| Crystal | Space group | System | Functional | Remark | Rigid ΔW_sep per Se atom (doped minus pure crystal) [eV] | σ_max of the rigid traction–separation curve (estimated at the r²SCAN peak position) [GPa] | Relative change in peak traction compared with the pure crystal, estimated at the r2SCAN peak opening [%] |
|---|---|---|---|---|---|---|---|
| MoSi2 | I4/mmm | cleavage through a sheet of Se on Si sites in the (001) plane, C11b structure, 2.44 Se per nm² or 1 per 4 primitive cells of the plane, neutral cell, cut between atomic planes 1.33 Å apart, with Si outermost on both sides | r2SCAN+rVV10 on r2SCAN geometries | not checked against measurements | -2.75 | 30.7 | -15.5 |